DFT results

vdW-DF-cx gives a neutral B interstitial in TiTaCN (space group R3m) (28-atom cell) a density of electronic states g(E) within roughly 0.4 eV on either side of the Fermi level of 0.329 states/eV per atom.

LDA gives a substitutional In impurity at the Sn site (In_Sn) in SnY2Zn (space group P-1) (1 of 8 replaced) a density of electronic states g(E) within roughly 0.4 eV on either side of the Fermi level of 0.973 states/eV per atom.

PBEsol gives a substitutional Ag impurity at the Rh site (Ag_Rh) in Rh2ScSi2 (space group I4/mmm) (1 of 10 replaced) a density of electronic states g(E) within roughly 0.4 eV on either side of the Fermi level of 0.469 states/eV per atom.

HSE06 predicts that a substitutional Re impurity at the Nb site (Re_Nb) in A15 AlNb3 (space group Pm-3n) (1 of 24 replaced) has a density of electronic states g(E) within roughly 0.4 eV on either side of the Fermi level of 0.856 states/eV per atom.

PBEsol predicts that a neutral vacant C site (Va_C) in CPtSc3 (space group Imma) (30-atom host supercell) has a density of electronic states g(E) within roughly 0.4 eV on either side of the Fermi level of 0.902 states/eV per atom.

optPBE-vdW predicts that AuCNi3 (space group R-3m) has a density of electronic states g(E) within roughly 0.4 eV on either side of the Fermi level of 0.935 states/eV per atom, a spin polarisation in the vicinity of the Fermi level of -9.35 % and a maximum spin magnetic moment on a single atom of 0.178 μ_B.

r2SCAN predicts that a substitutional Sn impurity at the Ga site (Sn_Ga) in Ga2ScY2 (space group P4/mbm) (1 of 12 replaced) has a density of electronic states g(E) within roughly 0.4 eV on either side of the Fermi level of 0.807 states/eV per atom.

r2SCAN gives In substituting for Pd in Zr2Pd2Cu2GaAl (space group P-4m2) (12.5% In) a density of electronic states g(E) within roughly 0.4 eV on either side of the Fermi level of 0.295 states/eV per atom.